Calculated properties

crystal & case & functional & remark & shortest H–Ir bond length between adsorbate and surface [Å] \\
\hline
atomic H adsorbed on Ir(111) precovered with 3.9 C per nm² & 1.03 nm² cell & rev-vdW-DF2 & the layer rearranges into a lower form than its reference; the search may have missed a lower arrangement of the layer & 1.60 \\